First-principles data

single copper adatom on Cu(110) under a 1.5% biaxial compressive strain by r²SCAN+rVV10 -> distance to the nearest Cu atom (at its lowest site) 2.34 Å, height above the clean surface's outermost atom (at its lowest site) 1.12 Å, Bader charge (at its lowest site) -0.03 e, magnitude of its Hirshfeld spin moment (at its lowest site) 0.00 μB